Task: estimate the PBE+D3(BJ) result for rhombohedral Mg2PI in R3m, no. 160 (remark: doubtful).
Answer: static ε_r 9.5

Task: estimate the PET-OMat-S (machine-learned potential) result for rhombohedral Sr2SiCO6 in R32, no. 155.
Answer: V/N 15.8 Å³ per atom